r²SCAN run on AlPtMg (P6_3/mmc) finished: energy of formation = -0.9 eV/atom
PET-MAD-S 1.6 (machine-learned potential) run on NaPoSe2 (I4_1/amd) finished: energy of formation = -0.6 eV/atom
PET-OMat-S (machine-learned potential) run on Ca2ZnCdP2 (Cm), 1 + 1 superlattice finished: volume = 23 Å³/atom
r²SCAN run on TaZrSiGe3 (Pmm2), 2/2 SL finished: energy of formation = -0.2 eV/atom